DFT results

compound  space group  system  method  remark  net spin moment of the cell [μB]  largest spin moment on one atom [μB]
NbCl3Br  C2/m  neutral Cu interstitial, 30-atom cell  DFT-LDA  -  1  0.275
Sn2TiZrSe8  #156  V_{Se}[0] defect (site 8 of 8), periodic cell with 48 atoms  r²SCAN+D3(BJ)-ATM  doubtful: the moment doesn't fit the electron count, so bands are partly filled on this k-mesh  1.373  0.198
wolframite-type InVO4  P2/c  W substituting for V, 1 in 4  DFT (PBEsol)  -  1  0.279
Pb2KRbI6  #146  K_{i}[0] defect, periodic cell with 30 atoms  HSE06 hybrid DFT  doubtful  0.000  0.000